{"compound": "GaAsO3", "space_group": "R-3", "method": "r2SCAN+rVV10", "formation energy [eV per atom]": -1.70}
{"compound": "In1 O3 Ta1", "space_group": "R-3", "method": "r2SCAN+U", "calculated Eg [eV]": 1.33}
{"compound": "In1 Mg1 Ni1 Pd1", "space_group": "F-43m", "method": "r²SCAN", "magnetization M [μB/atom]": 0.00}
{"compound": "La2 Mn1 O6 V1", "space_group": "P21/c", "method": "HSE06", "mean atomic volume [Å3/atom]": 12.4}
{"compound": "Li3Fe2O6", "space_group": "Fdd2", "method": "r2SCAN+U", "D_calc [g/cm³]": 3.79, "energy above the lowest-energy combination of other phases [meV/atom]": 84}
{"compound": "Lu3 Se5 Te1 Y1", "space_group": "P1", "method": "optB86b-vdW", "D_calc [g/cm³]": 6.75, "energy above the lowest-energy combination of other phases [meV/atom]": 7}
{"compound": "Fe1 O2", "space_group": "Fddd", "method": "r2SCAN+U", "max. atomic moment [μB]": 3.27, "volume magnetization μ0M [T]": 0.00, "energy change from FM to the most stable non-FM ordering [meV per magnetic atom]": -172}
{"compound": "C4 N4 S4", "space_group": "P-1", "method": "r2SCAN+D4", "D_calc [g/cm³]": 2.25, "density of states at the Fermi level [per eV per atom]": 0.296}
{"compound": "Fe2 P2 Ti1", "space_group": "I4/mmm", "method": "r²SCAN", "D_calc [g/cm³]": 6.17, "energy above the lowest-energy combination of other phases [meV/atom]": 154, "cohesion energy [eV per atom]": 4.77, "density of states at the Fermi level [per eV per atom]": 0.48}
{"compound": "rhombohedral Bi2Se3", "space_group": "R-3m", "method": "HSE06+D3", "formation energy [eV per atom]": -0.38, "experimental value": "formation enthalpy -145.5 kJ/mol (298.15 K)"}
{"compound": "Cd1 Mn3 O6", "space_group": "R-3", "method": "r2SCAN+U", "D_calc [g/cm³]": 5.72, "energy above the lowest-energy combination of other phases [meV/atom]": 40}
{"compound": "Ge2 Ru2 Sn1", "space_group": "P-4c2", "method": "HSE06", "calculated Eg [eV]": 0.81}